According to TASK, F1 H2 Li3 (space group P-3m1) has an electron effective mass m* of 0.56 m_0.

According to r2SCAN+D4, Al3 Ga1 Se8 (space group P1) has an electron effective mass m* of 0.33 m_0.

According to MS1, Co4SbAs3S4 (space group P1) has an electron effective mass m* of 2.46 m_0.

According to PBEsol, Ga2 Li2 Se1 Te3 (space group C2) (remark: doubtful) has an electron effective mass m* of 0.23 m_0.

At the PBEsol level, Ba4 Bi4 Cd1 Mg1 (space group Cm) (remark: doubtful: the gap is so narrow that the bands may be inverted) shows an electron effective mass m* of 0.06 m_0.

According to HISS, Al1 B2 Ga2 P5 (space group R3m) has an electron effective mass m* of 0.35 m_0.

According to rVV10, Hf1 S3 Se5 Sn3 (space group P3m1) has an electron effective mass m* of 0.47 m_0.

According to TASK, Al1 In1 S3 (space group R32) has an electron effective mass m* of 0.48 m_0.

According to PBEsol, Ge1 O14 Si3 Y4 (space group Pm) has an electron effective mass m* of 0.57 m_0.

According to AK13, Al4PAsSb2 (space group R3m) has an electron effective mass m* of 0.32 m_0.

According to r2SCAN, Cd1 Mg2 Se2 Te1 (space group Cmc2_1) has an electron effective mass m* of 0.19 m_0.

According to r2SCAN, KNaLiAlH6 (space group F-43m) has an electron effective mass m* of 0.50 m_0.

According to r2SCAN, SrY2O4 (space group Fd-3m) has an electron effective mass m* of 0.46 m_0.

At the TASK level, Br1 Cs1 O6 Ti1 (space group P312) shows an electron effective mass m* of 0.96 m_0.

According to r2SCAN, Bi1 Li2 Rb1 (space group R-3m) has an electron effective mass m* of 0.15 m_0.

At the HISS level, Cr1 O6 Pb2 Sb1 (space group C2/m) (remark: doubtful) shows an electron effective mass m* of 0.51 m_0.

According to MS-B86bl, Cd1 Cl6 Cs1 Ga1 (space group P312) has an electron effective mass m* of 0.94 m_0.

At the TASK level, Cl3 Cs2 I1 Pb1 (space group I4mm) shows an electron effective mass m* of 0.39 m_0.

According to vdW-DF-C09, Al4 In3 P7 (space group R3m) has an electron effective mass m* of 0.35 m_0.

At the PBEsol level, Ca1 Mg1 S2 (space group Cmcm) shows an electron effective mass m* of 0.56 m_0.

According to r2SCAN, MgSc2HfO6 (space group R3) (remark: doubtful) has an electron effective mass m* of 2.31 m_0.

At the LDA level, As1 B5 N2 P2 (space group Imm2) shows an electron effective mass m* of 0.30 m_0.

At the r2SCAN level, S8 Si3 Sn1 (space group P-4) shows an electron effective mass m* of 0.89 m_0.

According to r2SCAN, ScInN2 (space group P2/m) has an electron effective mass m* of 0.50 m_0.

At the PBEsol level, Mg1 S5 Zn4 (space group I-4) shows an electron effective mass m* of 0.19 m_0.

At the SOGGA11 level, Hg1 Pb1 Se2 (space group P3m1) shows an electron effective mass m* of 0.20 m_0.

At the MGGAC level, Ba1 Fe2 O6 (space group P-31m) (remark: not the ground state; doubtful) shows an electron effective mass m* of 2.15 m_0.

At the r2SCAN+D3(BJ) level, NaLiAl2Te4 (space group I-4) shows an electron effective mass m* of 0.48 m_0.

At the r2SCAN level, Au1 K1 Rb1 Sb1 (space group Ama2) shows an electron effective mass m* of 0.42 m_0.

At the r2SCAN level, Bi3 Li12 Sb1 (space group Pm-3m) shows an electron effective mass m* of 0.34 m_0.

According to mTASK, H2 Na2 S1 (space group C2/c) has an electron effective mass m* of 0.53 m_0.

According to TM, Ca1 S2 (space group Cmcm) has an electron effective mass m* of 0.38 m_0.